Simulation summary

Calculations on a neutral S atom on Si's site in (2×1) phase of H-covered Si(001) (2.36 nm² cell) with HSE06-D3(BJ)//r²SCAN+rVV10 (remark: r2SCAN+rVV10 missed its lab check; its electronic state is in doubt) yield a segregation energy from the ninth atomic layer to the top atomic layer, with that site's H gone to the gas as ½ H2 (negative if favourable) of -1.38 eV. Calculations on a free-standing (-101) film of 8 cation layers cut from monoclinic (P21/c) HfO2 (at -3% biaxial strain, bare) with HSE06 on r²SCAN+rVV10 geometries (remark: not checked against measurements; the k-mesh can miss a band edge) yield an ionisation energy (mean of both faces) of 7.36 eV, an electron affinity (mean of both faces) of 1.89 eV and a computed band gap (counting any surface states) of 5.47 eV. Calculations on the Ge–Si bond-breaking step in the wet etching of SiGe (modeled by the GeH2(SiH3)-SiH3 cluster) by aqueous HF with HCl (3 further explicit waters, etchant at 1 mol/L, its parts already together, direct path with no adduct) with LC-ωPBE-D3(BJ)/SMD//B3LYP-D4 (remark: this method missed its lab check) yield a Gibbs energy of the reactant complex relative to the separated reactants (25 °C) of 28.5 kJ/mol, a Gibbs energy of the transition state relative to the separated reactants (Ge-F forms, Ge-Si breaks and 3 H transfers, 25 °C) of 178.8 kJ/mol and a Gibbs energy of the product complex relative to the separated reactants (25 °C) of 28.0 kJ/mol. Calculations on a Zn atom (neighbours O at 1.96, 1.98, 2.11 and 2.15 Å; nearest metal Ga at 3.11 Å; 2.25 Å from the defect) at an O vacancy (charge +1; the missing O was bonded to 1 In, 1 Ga and 1 Zn; nearest metals In at 1.9 Å, Zn at 2.3 Å, Ga at 2.6 Å, In at 3.0 Å and In at 3.2 Å) in a-In–Ga–Zn–O with cation ratio In:Ga:Zn = 2:3:1 with DFT-r2SCAN (remark: not checked against measurements; a learned potential made the glass; the isotropic part lacks core polarization; this form is never the stable one in HSE06) yield an isotropic ⁶⁷Zn hyperfine coupling of 10.5 MHz, a principal ⁶⁷Zn hyperfine value (smallest in size) of 9.1 MHz, a principal ⁶⁷Zn hyperfine value (middle in size) of 10.1 MHz and a principal ⁶⁷Zn hyperfine value (largest in size) of 12.3 MHz. With rev-vdW-DF2, we obtain for Cl overlayer of adatoms on Si-terminated Mo5Si3(110) (1.01 nm² cell) a work function (9.0 per nm²) of 5.78 eV, a mean Bader charge per adsorbate (9.0 per nm²) of -0.61 e, a work function (9.9 per nm²) of 5.44 eV and a mean Bader charge per adsorbate (9.9 per nm²) of -0.61 e. With r²SCAN+rVV10, we obtain for adsorbed HCOOH on bare Mo(110) (coverage 0.89 per nm², intact) a net Bader charge on the adsorbate of -1.03 e and a work function change on adsorption of -0.42 eV. With DFT-r2SCAN, we obtain for an In atom (bonded to 6 O at 2.13 to 2.28 Å) in a-In–Ga–Zn–O with cation ratio In:Ga:Zn = 4:2:3 (defect-free, quenched sample 1) (remark: such values missed their lab check, which had only other elements; a learned potential made the glass) a quadrupole coupling C_Q of ¹¹⁵In of -121 MHz and a field-gradient asymmetry η of 0.82. With r²SCAN+rVV10//rev-vdW-DF2, we obtain for RhCl adsorbed on Rh(211) (remark: the same calculation in rev-vdW-DF2 missed its lab check; the slab's lower magnetic state isn't used) a formation energy (against Rh(s), HCl(g) and H2(g)) of -1.38 eV. With ωB97X-D3(BJ), we obtain for gaseous GaS⁻ (singlet, anion of: gallium monosulfide) a Hirshfeld charge on the Ga atom of -0.26 e and a Hirshfeld charge on the S atom of -0.74 e. With RPBE, we obtain for the Σ29 (730)[001] symmetric tilt grain boundary in bcc W (remark: not checked against measurements) a work of separation of 4.50 J/m². With PBEsol (partly with r²SCAN force constants) + T-matrix and Boltzmann transport, we obtain for Y substituting for Ga in beta-gallium sesquioxide (octahedral Ga site, neutral, 1e20 defects/cm³) (remark: the same calculation in r2SCAN missed its lab check) a mean phonon-defect scattering rate (1.5 THz) of 3.6 ns⁻¹, a mean phonon-defect scattering rate (2 THz) of 36 ns⁻¹, a mean phonon-defect scattering rate (3 THz) of 66 ns⁻¹, a mean phonon-defect scattering rate (4 THz) of 59 ns⁻¹ and a mean phonon-defect scattering rate (6 THz) of 44 ns⁻¹. With ωB97X-D3(BJ), we obtain for gaseous Ru(dmbd)(CO) (name: carbonyl(2,3-dimethylbutadiene)ruthenium) a Hirshfeld charge on the Ru atom of 0.31 e, a Hirshfeld charge on the 2,3-dimethylbutadiene ligand of -0.16 e and a Hirshfeld charge on the carbonyl ligand of -0.15 e. With rev-vdW-DF2, we obtain for *SiCl2 → *SiCl + *Cl over Cu(111) (remark: not checked against measurements) a reaction energy (each species adsorbed separately) of -0.07 eV. Calculations on an N atom (in C8H25HfN4; bonded to 2 C and Hf; accepting an H bond from O; one of 2 alike) of reacted Hf(NMe2)4 (turned into C8H25HfN4 (with H from the slab, on O)) on 4H-SiC(0001) with each outermost Si capped by one OH (coverage 1.02 per nm²) with PBEsol ΔSCF on r²SCAN+rVV10 geometries (remark: its lab check passed, but had no case like this; an idealized termination; other products may be lower) yield a core-level N 1s binding energy (from the vacuum level of the adsorbate-free surface, calibrated to one measured line) of 402.94 eV. With DFT-r2SCAN, we obtain for a Zn atom (bonded to 4 O and 1 H; to 4 O without the defect; 2.24 Å from the defect) at interstitial H (charge -1; as H on metal; nearest metals Zn at 1.6 Å, Ga at 2.0 Å, Zn at 2.2 Å, Zn at 2.8 Å and Ga at 2.9 Å) in amorphous InGaZnO4 cooled from the melt at 3 K/ps (remark: such values missed their lab check; a learned potential made the glass; usually not the lowest form at this charge) a quadrupole coupling C_Q of ⁶⁷Zn of 32.7 MHz and a field-gradient asymmetry η of 0.86. With HSE06 ΔSCF on r²SCAN geometries, we obtain for C substituting for O in magnesium monoxide (MgO) (charge +4, atom: C with 3 O at 1.47 Å and 4 Mg at 2.14 to 2.24 Å, part of the defect) (remark: such values missed their lab check) a core-level C 1s binding-energy shift (relative to C on O's site at charge -2) of 12.87 eV. Calculations on [Co(C2H8N2)2(H2O)2]2+ in water (octahedral, quartet, ligand bound by 4 amine N; ligand, in any protonation state: ethylenediamine) with B3LYP-D4/C-PCM with no outer waters yield a highest harmonic wavenumber of 3833 cm-1. Calculations on the gas-phase ion-pair formation e⁻ + PdCp(NH2) → PdCp⁺ + NH2⁻ + e⁻ with PBE0-D3(BJ)//ωB97X-D3(BJ) (remark: not checked against measurements) yield a thermochemical threshold energy at 0 K of 8.52 eV. Calculations on the ledge along [0001] on the (10-10)-oriented surface of elemental ruthenium (Ru) [P6_3/mmc, No. 194] (unreconstructed, one layer high) with DFT-PBEsol (remark: not checked against measurements; fitted to a few narrow terraces) yield a step-step repulsion coefficient A (in an energy per length of A/w² for terraces of width w) of 254 meV Å. With LAK on r²SCAN geometries, we obtain for an O atom (bonded to 4 Zn; to 3 Zn without the defect; 3.79 Å from the defect) at interstitial H (charge +1; as a hydroxyl; nearest metals Zn at 2.4 Å, Zn at 2.5 Å, Zn at 2.6 Å, In at 2.7 Å and Zn at 2.8 Å) in amorphous In-Zn-O with In:Zn = 1:3 (remark: such values missed their lab check; a learned potential made the glass; includes a lasting rearrangement of the glass) a quadrupole coupling C_Q of ¹⁷O of 4.09 MHz. With DFT-r2SCAN, we obtain for GaN:Zn (P63mc, [Zn] = 2.7×10²¹ cm⁻³, 6.25% of Ga sites) (periodic array of neutral dopants, at the undoped r2SCAN lattice) (remark: not checked against measurements) a change from spin-orbit coupling in the Fermi level's depth in the band (undoped host with as many holes in rigid bands) of 0.002 eV. Calculations on the reaction O-H* + Mo(cht)(CO)3 → O-Mo(CO)3(cht·H)* (Mo(cht)(CO)3 = tricarbonyl(cycloheptatriene)molybdenum) at a full inhibitor layer of (dimethylamino)trimethylsilane (bound by SiMe3(NMe2) + H* → SiC3H9* + C2H7N; 2.8 per nm²), less one molecule per cell, on amorphous SiO2 with 4.1 OH per nm² (1.45 nm² cell) with rev-vdW-DF2//r²SCAN+rVV10 (remark: not checked against measurements; one patch of a glass that a learned potential made; the slab has a lower form) yield a reaction energy (from the separated reactants to the adsorbed products) of 0.03 eV. Calculations on a free-standing (110) nanofilm (thickness 3 nm) of iridium (Ir) [Fm-3m, No. 225] (22 atomic layers) with DFT-r2SCAN yield a density of states at the Fermi level of 0.971 states/(eV atom). Calculations on lone rhodium atom on a free-standing one-layer 1T-HfSe2 membrane with two Se vacancies, one in each face and as near each other as possible (where it lands) with r²SCAN+rVV10 (remark: this method missed its lab check) yield a distance from the sheet's mid-plane of 1.47 Å.